Calculated properties

Task: estimate the PET-OMAD-S (machine-learned potential) result for TiAl3 [Pmmm] (remark: without LO-TO splitting).
Answer: ω_max(Γ) 326 cm-1